With DFT-PBEsol, we obtain for hexagonal SrCaCu₄Al₆ (P6/mmm) an energy of mixing from SrCu2Al3 and CaCu2Al3 in the P6/mmm structure of 2.132 meV/atom.